Computed values

formula	symmetry	case	method	remark	ΔE_sub [eV]
S7SeSn3Ti	#160	I substitutional on S (I_S) (site 3 of 3), 1 in 14	DFT-HSE06	doubtful: it includes the strain energy of another functional's geometry	0.4